Computed values

Experiment gives Si (cubic, Fd-3m) a Debye temperature of 645 K (single crystal). With PBEsol, we obtain for lonsdaleite Si an elastic Debye temperature of 617.9 K.
Calculations on Ag2HgGe in F-43m with PBEsol yield a lowest optical phonon at the zone centre (negative if imaginary) of 57.27 cm⁻¹.
With LDA, we obtain for beta-pyrochlore CsW2O6 (under biaxial strain of +3% in the (001) plane) a calculated band gap of 0.00 eV.
Calculations on SnSi6Ge7 in R3 with PET-OMat-S (machine-learned potential) yield a shear modulus (Hill average) of 47.66 GPa, a Young's modulus (Hill average) of 115.7 GPa, an elastic constant C11 of 137.5 GPa, an elastic constant C12 of 36.04 GPa, an elastic constant C13 of 28.03 GPa and an elastic constant C33 of 146.5 GPa.
With PBE+U, we obtain for LiTiV2O6 in Cm a net moment of 0.30 μB/atom.
Calculations on IrNiGeSi in Pmc2_1 (-1.5% uniaxial strain parallel to [010]) with PBEsol yield a density of states within about 0.2 eV of the Fermi level of 0.328 states/eV per atom, an energy relative to the unstrained cell of 1.356 meV/atom and a uniaxial stress, positive in tension of -2.147 GPa.
With PBEsol, we obtain for TiNb2CN2 in I4mm (+1.6% uniaxial strain parallel to [001]) a calculated band gap of 0.00 eV.
With PBE0, we obtain for SrMgFeH6 in F-43m a calculated smallest direct gap of 4.492 eV.
With PBE, we obtain for SnGe in F-43m (at 3 GPa) a lattice constant a of 6.091 Å, a density of 5.624 g/cm³, a mean distance to the nearest neighbour of 2.638 Å, a shortest distance from Sn to its first shell of neighbours of 2.638 Å, a longest distance from Sn to its first shell of neighbours of 2.638 Å and a change in volume of -5.660 %.
With PET-OMat-S (machine-learned potential), we obtain for TaSiC2 in R3m a bulk modulus of 193 GPa.
Calculations on BaCdAsF in P4/nmm with LDA yield a calculated band gap of 0.84 eV.
With WC, we obtain for orthorhombic LaScO3 in Pnma (remark: doubtful: it includes the strain energy of another functional's geometry) an energy of formation of -3.70 eV/atom.
With PBEsol, we obtain for Y2Re4SiGeC2 in Amm2 (under biaxial strain of -2.4% in the (001) plane) a volume of 15.1 Å³/atom.
Calculations on YInN2 in I41/amd with PBE yield a lowest optical phonon at the zone centre (negative if imaginary) of 112.3 cm⁻¹.
With r2SCAN+D3(BJ), we obtain for AlB3N4 in Imm2 a mean electron mass of 0.71 m_e.
With MACE-MPA-0 (machine-learned potential), we obtain for Zn4InGaO7 in P63/mmc (-2.4% biaxial strain in the (0001) plane) a volume of 12.0 Å³/atom.